First-principles data

Q: What does DFT (r2SCAN) give for orthorhombic NaCuS (space group Cmcm, no. 63)?
A: The magnetic moment is 0.0 μ_B/atom.

Q: What does DD-RSH-CAM with spin-orbit coupling give for hexagonal Pb2HgF6 (space group P-62m, no. 189)?
A: The calculated difference between the lowest direct and fundamental band gaps (E_dir − Eg) in DD-RSH-CAM is 0.32 eV.

Task: estimate the r²SCAN+U result for cubic CaCoO2 (space group Fd-3m, no. 227).
Answer: max. atomic moment 2.65 μ_B, magnetization 0.76 T and ferromagnetic stabilization energy relative to the lowest competing magnetic order 1 meV per magnetic atom

Task: estimate the r²SCAN+rVV10 result for tetragonal AcZn2GeSi (space group P4/nmm, no. 129).
Answer: magnetic moment 0.0 μ_B/atom

Q: What does DFT (r2SCAN) give for LaPb2 (space group I41/amd)?
A: The ΔHf is -0.7 eV/atom.
Experiment gives LaPb2 (phase not stated) a formation enthalpy of -180.8 kJ/mol (direct isoperibol calorimetry).

Q: What does DFT (r2SCAN) give for Fe2CoIr (space group P4/mmm)?
A: The volumetric mass density is 12.01 g/cm3, the energy above the convex hull of competing phases is 21 meV per atom, the cohesive energy per atom is 5.48 eV/atom and the density of states at the Fermi level is 0.67 per eV per atom.

Task: estimate the PBE+U result for orthorhombic gadolinium orthochromite (space group Pnma, no. 62).
Answer: volumetric mass density 7.41 g/cm3
In experiments on it, the density is 7.662 g/cm³ (perovskite, from unit-cell volume).

Q: What does hybrid DFT (HSE06) give for trigonal Ba2BN2H3 (space group P3m1, no. 156)?
A: The calculated band gap is 3.7 eV.

Task: estimate the DFT (PBE) result for rhombohedral Eu7O5(OH)4 (space group R-3m, no. 166).
Answer: volumetric mass density 6.98 g/cm3, cohesive energy per atom 4.80 eV/atom and density of states at the Fermi level 0.42 per eV per atom

Task: estimate the DFT (r2SCAN) result for orthorhombic ZrFeSb (space group Pnma, no. 62).
Answer: max. atomic moment 2.21 μ_B, magnetization 0.00 T, absolute spin polarisation at the Fermi level 0.0 % and ferromagnetic stabilization energy relative to the lowest competing magnetic order -92 meV per magnetic atom

Task: estimate the DFT (r2SCAN) result for trigonal LuAcWO6 (space group P-31c, no. 163).
Answer: bulk modulus 125 GPa

Task: estimate the DD-r²SCANH result for orthorhombic Si2O3(OH)2 (space group Cmc2_1, no. 36).
Answer: DD-r2SCANH minimum direct gap minus fundamental gap 0.05 eV